Calculated properties

crystal	symmetry	system	theory	remark	result
AlN	-	substitutional Sb impurity at the Al site, q = +2, defect density 1×10²⁰ cm⁻³, without phonon-carrier scattering	HSE06 (partly with r2SCAN force constants) + T-matrix and Boltzmann transport	the same calculation in r2SCAN missed its lab check on dopants that give free carriers; the defect's scattering is probably a little low	in-plane (⊥ c) lattice thermal conductivity at room temperature 127 W/m-K; c-axis lattice thermal conductivity κ_L at room temperature 127 W/m-K
alpha-Al2O3	R-3c	substitutional Ni impurity at the Al site, charge state -1, 2 unpaired electrons, free-carrier scattering neglected, defect concentration 1 × 10²⁰ cm⁻³, directionally averaged	r2SCAN + T-matrix and Boltzmann transport	this method missed its lab check on dopants that give free carriers; the defect's scattering is probably a little low; leaves out scattering by the defect's spin or reorientation	phonon thermal conductivity at room temperature with defect-induced force-constant changes but no mass difference 37.5 W/m-K
GaP	-	substitutional W impurity at the Ga site, q = +1, S = 2/2, without phonon–carrier scattering, n_def = 1×10²⁰ cm⁻³	r2SCAN + T-matrix and Boltzmann transport	this method missed its lab check on dopants that give free carriers; leaves out scattering by the defect's spin or reorientation	lattice thermal conductivity at room temperature with defect scattering from the mass difference only 36.9 W/m-K
rutile SnO2	P4_2/mnm	substitutional Ta impurity at the Sn site, q = +1, defect density 1×10²⁰ cm⁻³, without phonon-carrier scattering	HSE06 (partly with r2SCAN force constants) + T-matrix and Boltzmann transport	the same calculation in r2SCAN missed its lab check on dopants that give free carriers; the defect's scattering is probably a little low	in-plane (⊥ c) lattice thermal conductivity at room temperature 32.6 W/m-K; c-axis lattice thermal conductivity κ_L at room temperature 48.2 W/m-K
bixbyite In2O3	Ia-3	As interstitial, q = +3, defect density 1×10²⁰ cm⁻³, without phonon-carrier scattering	HSE06 (partly with r2SCAN force constants) + T-matrix and Boltzmann transport	the same calculation in r2SCAN missed its lab check on dopants that give free carriers; the defect's scattering is probably a little low; rough, as an atom is too loosely held to be harmonic	lattice thermal conductivity κ_L at room temperature with the defect modeled as a massless force-constant perturbation 5.35 W/m-K
Ge	-	Hf on a lattice site, q = 0, Hf displaced into an interstitial–vacancy-like geometry, n_def = 1 × 10²⁰ cm⁻³	HSE06 (partly with r2SCAN force constants) + T-matrix and Boltzmann transport	the same calculation in r2SCAN missed its lab check; rough, as its electronic state depends on the k-points	lattice thermal conductivity at room temperature with defect scattering from the mass difference only 45.8 W/m-K; phonon thermal conductivity at room temperature with defect-induced force-constant changes but no mass difference 18.0 W/m-K
cubic BN	-	H interstitial, neutral charge state with 1 unpaired electron	PBEsol (partly with r2SCAN force constants) + T-matrix and Boltzmann transport	the same calculation in r2SCAN missed its lab check; leaves out scattering by the defect's spin or reorientation; from a small supercell, whose images affect the defect strongly	κ_ph (T = 300 K, n_def = 1 × 10¹⁷ cm⁻³) 868 W/m-K; lattice thermal conductivity κ_L (300 K, 1e18 defects/cm³) 861 W/m-K; lattice thermal conductivity κ_l (300 K, 1e19 defects/cm³) 805 W/m-K; κ_latt(300 K) at a defect concentration of 1×10²⁰ cm⁻³ 566 W/m-K; κ_lat(300 K) at a defect concentration of 1×10²¹ cm⁻³ 269 W/m-K
AlAs	-	substitutional Be impurity at the Al site, q = -1, defect density 1×10²⁰ cm⁻³, without phonon-carrier scattering	r2SCAN + T-matrix and Boltzmann transport	this method missed its lab check on dopants that give free carriers; the defect's scattering is probably a little low	lattice contribution to thermal conductivity at room temperature including boundary scattering with L_b = 20 nm 8.61 W/m-K; lattice contribution to thermal conductivity at room temperature including boundary scattering with L_b = 100 nm 22.9 W/m-K; lattice contribution to thermal conductivity at room temperature including boundary scattering with L_b = 1000 nm 52.2 W/m-K
β-Ga2O3	C2/m	substitutional Na impurity at the Ga site, 1×10²⁰ cm⁻³ defects of charge -2 on octahedral gallium sites, free-carrier scattering omitted, a axis longest and b shortest	r2SCAN + T-matrix and Boltzmann transport	this method missed its lab check on dopants that give free carriers; the defect's scattering is probably a little low	κ_ph (∥ a, 300 K) 12.8 W/m-K; lattice thermal conductivity along the b axis at room temperature 20.0 W/m-K; lattice thermal conductivity perpendicular to the ab plane at room temperature 16.7 W/m-K
InP	-	substitutional Sb impurity at the In site, charge state q = 0	PBEsol (partly with r2SCAN force constants) + T-matrix and Boltzmann transport	the same calculation in r2SCAN missed its lab check; from a small supercell, whose images affect the defect strongly; the force constants are rough	κ_ph (T = 300 K, n_def = 1 × 10¹⁷ cm⁻³) 50.0 W/m-K; lattice thermal conductivity κ_L (300 K, 1e18 defects/cm³) 43.8 W/m-K; lattice thermal conductivity κ_l (300 K, 1e19 defects/cm³) 29.8 W/m-K; κ_latt(300 K) at a defect concentration of 1×10²⁰ cm⁻³ 15.3 W/m-K; κ_lat(300 K) at a defect concentration of 1×10²¹ cm⁻³ 5.67 W/m-K
4H-SiC	-	substitutional Nb impurity at the C site, 4H structure, Nb displaced from the quasi-cubic C site on relaxation, defect charge +2, 1 unpaired spin, no electron-phonon scattering, defect density 1e20 cm^-3, orientationally averaged	PBEsol (partly with r2SCAN force constants) + T-matrix and Boltzmann transport	the same calculation in r2SCAN missed its lab check on dopants that give free carriers; the defect's scattering is probably a little low; leaves out scattering by the defect's spin or reorientation; from a small supercell, whose images affect the defect strongly	phonon thermal conductivity at room temperature with defect-induced force-constant changes but no mass difference 192 W/m-K
MgO	-	substitutional Zn impurity at the Mg site, defect conc. 1E20/cm³, charge 0	PBEsol (partly with r2SCAN force constants) + T-matrix and Boltzmann transport	the same calculation in r2SCAN missed its lab check	lattice contribution to thermal conductivity at room temperature including boundary scattering with L_b = 20 nm 18.4 W/m-K; lattice contribution to thermal conductivity at room temperature including boundary scattering with L_b = 100 nm 29.0 W/m-K; lattice contribution to thermal conductivity at room temperature including boundary scattering with L_b = 1000 nm 38.0 W/m-K
cubic BAs	F-43m	Si on As's site, charge -1, no free-carrier scattering, 1e20 defects/cm³	PBEsol (partly with r2SCAN force constants) + T-matrix and Boltzmann transport	the same calculation in r2SCAN missed its lab check on dopants that give free carriers	lattice thermal conductivity at room temperature with defect scattering from the mass difference only 252 W/m-K; phonon thermal conductivity at room temperature with defect-induced force-constant changes but no mass difference 813 W/m-K
GaN	-	substitutional Sb impurity at the Ga site, q = +2, defect density 1×10²⁰ cm⁻³, without phonon-carrier scattering	HSE06 (partly with r2SCAN force constants) + T-matrix and Boltzmann transport	the same calculation in r2SCAN missed its lab check on dopants that give free carriers; the defect's scattering is probably a little low	in-plane (⊥ c) lattice thermal conductivity at room temperature 157 W/m-K; c-axis lattice thermal conductivity κ_L at room temperature 146 W/m-K
c-BP	-	substitutional C impurity at the B site, q = +1, defect density 1×10²⁰ cm⁻³, without phonon-carrier scattering	r2SCAN + T-matrix and Boltzmann transport	this method missed its lab check on dopants that give free carriers	lattice contribution to thermal conductivity at room temperature including boundary scattering with L_b = 20 nm 33.5 W/m-K; lattice contribution to thermal conductivity at room temperature including boundary scattering with L_b = 100 nm 101 W/m-K; lattice contribution to thermal conductivity at room temperature including boundary scattering with L_b = 1000 nm 257 W/m-K
zincblende GeSi	-	substitutional Sn impurity at the Si site, ordered cell, neutral defect density 1e20 cm⁻³	r2SCAN + T-matrix and Boltzmann transport	this method missed its lab check; the real, disordered material conducts heat much less well	lattice thermal conductivity at room temperature with defect scattering from the mass difference only 58.3 W/m-K; phonon thermal conductivity at room temperature with defect-induced force-constant changes but no mass difference 103 W/m-K